the ligand-exchange pathway from SiF4 + AlH(CH3)2 to SiHF3 + Al(CH3)2F in the gas phase was studied in r²SCAN-D4//ωB97X-D3(BJ) (remark: not checked against measurements), where its enthalpy of reaction at 298 K equals -51.5 kJ/mol. the gas-phase reaction Zr(NHtBu)(OMe)3 → Zr(NH2)(OMe)3 + Me2C=CH2 was studied in ωB97M-V//PBE0-D3(BJ) (remark: not checked against measurements), where its reaction enthalpy at 298 K equals 69.2 kJ/mol, its reaction free energy at 298 K and 1 bar equals 12 kJ/mol, its reaction free energy at 500 K and 1 bar equals -29 kJ/mol and its reaction free energy at 700 K and 1 bar equals -70 kJ/mol. the gas-phase reaction Ge2H6 + H2O → GeH2(GeH3)(OH) + H2 was studied in ωB97M-V//PBE0-D3(BJ) (remark: not checked against measurements), where its reaction enthalpy at 298 K equals 1.3 kJ/mol, its reaction free energy at 298 K and 1 bar equals 3 kJ/mol, its reaction free energy at 500 K and 1 bar equals 4 kJ/mol and its reaction free energy at 700 K and 1 bar equals 4 kJ/mol. the gas-phase reaction SiF2(CH3)2 → C2H6 + SiF2 was studied in r²SCAN+rVV10//PBE0-D3(BJ) (remark: not checked against measurements), where its reaction enthalpy at 298 K equals 233.1 kJ/mol. Within r²SCAN-D4//ωB97X-D3(BJ), the ligand-exchange pathway from WCl6 + AlH(CH3)2 to WHCl5 + Al(CH3)2Cl in the gas phase (remark: not checked against measurements) is found to have an enthalpy of reaction at 298 K of -73.1 kJ/mol. the gas-phase reaction Ni(CH2CHCH2)2 → NiH(CH2CHCH2) + CH2CCH2 was studied in ωB97M-V//PBE0-D3(BJ) in PySCF (remark: not checked against measurements), where its reaction enthalpy at 298 K equals 289.1 kJ/mol. the gas-phase reaction Nb((CH3)3CN)(N(CH3)2)3 → Nb((CH3)3CN)(N(CH3)2)2 + N(CH3)2 was studied in r²SCAN+rVV10//PBE0-D3(BJ) (remark: not checked against measurements), where its reaction enthalpy at 298 K equals 328.5 kJ/mol. Within CCSD(T)//PBE0-D3(BJ), the gas-phase reaction CH3CH(CH3)CH2CH(CH3)CH3 → CH3CH(CH3)CH2CHCH3 + CH3 (remark: not checked against measurements) is found to have a reaction enthalpy at 298 K of 364.5 kJ/mol. Within PBE0-D3(BJ)//ωB97X-D3(BJ), the ligand-exchange pathway from Ga(C2H5)3 + Al(CH3)3 to Ga(C2H5)2(CH3) + Al(C2H5)(CH3)2 in the gas phase (remark: not checked against measurements) is found to have an enthalpy of reaction at 298 K of 2.6 kJ/mol. Within ωB97M(2)//PBE0-D3(BJ), the gas-phase reaction SiMe2(OMe)2 + NH3 → SiMe2(NH2)(OMe) + MeOH (remark: not checked against measurements) is found to have a reaction enthalpy at 298 K of 51.3 kJ/mol. the gas-phase reaction P(OiPr)3 + H2O → P(OH)(OiPr)2 + iPrOH was studied in ωB97M-V//PBE0-D3(BJ) (remark: not checked against measurements), where its reaction enthalpy at 298 K equals 11.8 kJ/mol, its reaction free energy at 298 K and 1 bar equals -1 kJ/mol, its reaction free energy at 500 K and 1 bar equals -11 kJ/mol and its reaction free energy at 700 K and 1 bar equals -22 kJ/mol. Within PW6B95-D3(BJ)//ωB97X-D3(BJ), the gas-phase addition WO2Cl2 + Si2H6 → WO(SiH3O)(SiH3)Cl2 (remark: not checked against measurements) is found to have an enthalpy of reaction at 298 K of -71.2 kJ/mol. the silylation channel of the gas-phase MoBr4 + SiH4 reaction leading to Mo(SiH3)Br3 + HBr was studied in PW6B95-D3(BJ)//ωB97X-D3(BJ) (remark: not checked against measurements), where its enthalpy of reaction at 298 K equals 94.0 kJ/mol. Within CCSD(T)//PBE0-D3(BJ), the gas-phase reaction P(NEtMe)3 + NH3 → P(NH2)(NEtMe)2 + HNEtMe (remark: not checked against measurements) is found to have a reaction enthalpy at 298 K of 10.1 kJ/mol. the gas-phase reaction Mo(Me-amd)3 + H2 → MoH(Me-amd)2 + HMe-amd (Me-amd: N,N'-dimethylacetamidinato) was studied in ωB97M(2)//PBE0-D3(BJ) (remark: not checked against measurements), where its reaction enthalpy at 298 K equals 144.1 kJ/mol. Within CCSD(T)//PBE0-D3(BJ), the gas-phase reaction ZrCl3(NiPr2) → ZrCl3(NHiPr) + propene (remark: not checked against measurements) is found to have a reaction enthalpy at 298 K of 83.2 kJ/mol. Within ωB97M(2)//PBE0-D3(BJ), the gas-phase reaction Ti(N(CH3)2)2Cl2 → Ti(N(CH3)2)Cl2 + N(CH3)2 (remark: not checked against measurements) is found to have a reaction enthalpy at 298 K of 323.9 kJ/mol. Within r²SCAN-D4//ωB97X-D3(BJ), the formation of RhH(SiHCl2)Cl(CO) from RhCl(CO) and SiH2Cl2 by gas-phase oxidative addition (remark: the same calculation in ωB97M-V missed its lab check on transition metals' reaction enthalpies) is found to have an enthalpy of reaction at 298 K of -220.7 kJ/mol. the gas-phase reaction Mn(EtCp)2 + H2O → Mn(EtCp)(OH) + EtCpH was studied in ωB97M(2)//PBE0-D3(BJ) (remark: not checked against measurements; the functionals disagree widely; far from the other functionals; a ground state's spin is unsure), where its reaction enthalpy at 298 K equals 153.5 kJ/mol. the gas-phase ligand exchange SnCl2 + Zn(C2H5)2 → Sn(C2H5)Cl + Zn(C2H5)Cl was studied in PW6B95-D3(BJ)//ωB97X-D3(BJ) (remark: not checked against measurements), where its enthalpy of reaction at 298 K equals -6.2 kJ/mol. Within r²SCAN-D4//PBE0-D3(BJ), the gas-phase reaction SiMe3(OtBu) → SiMe3(OH) + Me2C=CH2 (remark: not checked against measurements) is found to have a reaction enthalpy at 298 K of 57.9 kJ/mol. Within ωB97M(2)//PBE0-D3(BJ), the gas-phase reaction SiH2(NEt2)2 + NH3 → SiH2(NH2)(NEt2) + HNEt2 (remark: not checked against measurements) is found to have a reaction enthalpy at 298 K of 1.8 kJ/mol. the gas-phase ligand exchange BBr3 + BH3 → BHBr2 + BH2Br was studied in ωB97M-V//ωB97X-D3(BJ) (remark: not checked against measurements), where its enthalpy of reaction at 298 K equals -26.4 kJ/mol, its reaction Gibbs energy ΔrG at 100 °C and 1 bar equals -35.6 kJ/mol, its reaction Gibbs energy ΔrG at 200 °C and 1 bar equals -38.0 kJ/mol, its reaction Gibbs energy ΔrG at 300 °C and 1 bar equals -40.3 kJ/mol and its reaction Gibbs energy ΔrG at 400 °C and 1 bar equals -42.5 kJ/mol. Within CCSD(T)//ωB97X-D3(BJ), the bimolecular gas-phase abstraction step CH3 + TaBr5 → CH3Br + TaBr4 (remark: the same calculation in ωB97M-V missed its lab check on transition metals' reaction enthalpies; strong spin-orbit coupling is left out) is found to have an enthalpy of reaction at 298 K of -16.8 kJ/mol. the silylation channel of the gas-phase GaF3 + Si2H6 reaction leading to Ga(SiH3)F2 + SiH3F was studied in CCSD(T)//ωB97X-D3(BJ) (remark: not checked against measurements), where its enthalpy of reaction at 298 K equals -95.6 kJ/mol. the gas-phase reaction between MoOCl4 and N2H4 yielding the addition product Mo(NH2NH)(OH)Cl4 was studied in PBE0-D3(BJ)//ωB97X-D3(BJ) (remark: not checked against measurements), where its enthalpy of reaction at 298 K equals -25.7 kJ/mol. the gas-phase reaction InCl2(OtBu) → InCl2(OH) + Me2C=CH2 was studied in PBE0-D3(BJ) (remark: not checked against measurements), where its reaction enthalpy at 298 K equals 68.8 kJ/mol and its ΔS of reaction at T = 298 K and p = 1 bar equals 188 J/(mol K). the gas-phase reaction HfCl3(NHEt) → HfHCl3 + HN=CHMe was studied in ωB97M-V//PBE0-D3(BJ) (remark: not checked against measurements), where its reaction enthalpy at 298 K equals 215.9 kJ/mol, its reaction free energy at 298 K and 1 bar equals 169 kJ/mol, its reaction free energy at 500 K and 1 bar equals 135 kJ/mol and its reaction free energy at 700 K and 1 bar equals 101 kJ/mol. the gas-phase reaction CH2CHCCH → CH2CCCH + H was studied in ωB97M(2)//PBE0-D3(BJ), where its reaction enthalpy at 298 K equals 425.8 kJ/mol. Within CCSD(T)//PBE0-D3(BJ), the gas-phase reaction Sn(tBu)(NMe2)3 → SnH(NMe2)3 + Me2C=CH2 (remark: not checked against measurements) is found to have a reaction enthalpy at 298 K of 92.3 kJ/mol. the gas-phase reaction PbH2 → Pb + H2 was studied in PBE0-D3(BJ) (remark: not checked against measurements; spin-orbit coupling is treated only roughly), where its reaction enthalpy at 298 K equals -38.5 kJ/mol and its ΔS of reaction at T = 298 K and p = 1 bar equals 68 J/(mol K). Within PBE0-D3(BJ), the gas-phase reaction AlMe2(iPr) → AlHMe2 + propene (remark: not checked against measurements) is found to have a reaction enthalpy at 298 K of 110.7 kJ/mol and a ΔS of reaction at T = 298 K and p = 1 bar of 151 J/(mol K).